Computed values

Formula, Functional, Excess surface free energy per unit area [J/m^2], Δμ at which the surface clears [eV], Average surface stress [N/m], Distance to the nearest boundary in the phase diagram [eV], Energy change on segregation [eV]
"Si impurity in strained Ge(001) under Sb (ε = −1.5%, Δμ_Sb = −0.03 eV)", r2SCAN meta-GGA, 0.262, -0.808, 0.0145, 0.78, 0.0431
"P impurity in strained Si(001) under As (ε = +4%, Δμ_As = 0 eV)", LDA, 0.554, -0.849, 1.96, 0.74, 0.0676
P-doped Ge(001) in Br ambient (Δμ_Br = −0.05 eV), r²SCAN, 0.260, -0.872, -0.142, 0.78, -0.640